Simulation summary

r2SCAN+rVV10 gives EtOH adsorbed on bare tetragonal SrTiO3(001), SrO-ended (coverage 0.83 per nm², reacted: split into C2H5O (on Sr) and H (on O), 1 O-H bond opened) (remark: the real surface's reconstruction is left out) a minimum O-Sr distance between adsorbate O and surface Sr of 2.54 Å, a minimum H-O distance between adsorbate H and surface O of 0.98 Å and a minimum H-bond length, surface O-H···O (H···acceptor distance) of 1.64 Å.